{"compound": "AlN (aluminum nitride)", "system": "beryllium–boron complex (Be_Al–B_Al), charge 0, spin 1/2, about C1 symmetry, nucleus: Al with 4 N at 1.88 to 1.93 Å, 4.3 Å from the atom with the most spin", "method": "DFT-HSE06", "remark": "the isotropic part lacks core polarization", "²⁷Al Fermi contact coupling A_iso [MHz]": 11.8, "²⁷Al anisotropic hyperfine constant b (A∥ = a + 2b) [MHz]": 2.71}
{"compound": "alpha-Al2O3", "space_group": "R-3c", "system": "C on Al's site next to Ge on Al's site, charge +1, spin 1/2, about C3 symmetry, nucleus: Al with 6 O at 1.79 to 2.16 Å, 3.14 Å from the atom with the most spin, mean of 3 alike", "method": "PBEsol on HSE06 geometries", "remark": "the isotropic part lacks core polarization", "²⁷Al Fermi contact coupling A_iso [MHz]": 21.6, "²⁷Al anisotropic hyperfine constant b (A∥ = a + 2b) [MHz]": 1.60}